Simulation summary

hybrid DFT (HSE06) gives an interstitial Ru atom (Ru_i) in sapphire (alumina) (charge state +3, total spin 1/2, approximate point group C1) a total spin-up minus spin-down population of the Al atoms of 0.01 electrons, a total spin-up minus spin-down population of the O atoms of 0.18 electrons and a total spin-up minus spin-down population of the Ru atoms of 0.81 electrons.
hybrid DFT (HSE06) gives Na on Al's site in wurtzite AlN (P63mc) (charge +2, spin 1, about C3v symmetry) (remark: the ground state is unsure; may be spin-contaminated) a total spin-up minus spin-down population of the Al atoms of 0.01 electrons, a total spin-up minus spin-down population of the N atoms of 1.91 electrons and a total spin-up minus spin-down population of the Na atoms of 0.08 electrons.